First-principles data

Zr6ZnSn in P-6m2, no. 187 | r2SCAN | mass that the first step takes up as H2 0.51 %